## MoTiTe4 (C2/m, #12), uniaxial [010] strain of -2%
rev-vdW-DF2 results
density of states within about 0.4 eV of the Fermi level: 0.747 states/eV per atom
energy relative to the unstrained cell: 2.441 meV/atom
uniaxial stress, positive in tension: -1.200 GPa

## cesium monoantimonide (CsSb) (P63/mmc, #194)
PET-OMat-S (machine-learned potential) results
formation energy: 0.36 eV per atom

## AuSbAsBr (R3m)
PET-MAD-S 1.6 (machine-learned potential) results
elastic constant C11: 38.65 GPa
elastic constant C12: 21.18 GPa
elastic constant C13: 13.64 GPa
elastic constant C33: 35.89 GPa
elastic constant C44: -0.82 GPa

## Na6PBi (R-3m, #166), (0001)-plane biaxial strain: +1.2%
SevenNet-0 (machine-learned potential) results
energy relative to the unstrained cell: 1.080 meV/atom
mean in-plane stress, positive in tension: 0.559 GPa

## Pt3ZnCaO8 (R3m, #160)
PBE0@PBE results
calculated smallest direct gap: 3.874 eV

## Al3Cu (R-3m, #166), (11-20)-plane biaxial strain: +0.5%
DFT-PBEsol results
density of states within about 0.2 eV of the Fermi level: 0.358 states/eV per atom
energy relative to the unstrained cell: 0.306 meV/atom
mean in-plane stress, positive in tension: 0.741 GPa

## Zr2NCl (P-6m2, #187), (0001)-plane biaxial strain: +2.4%
DFT-PBE results
strain normal to the (0001) plane: -0.995 %

## GeBi2Te4, sheet, biaxially strained in plane by +1%
DFT-PBEsol results
remark: doubtful
ionization potential: 4.69 eV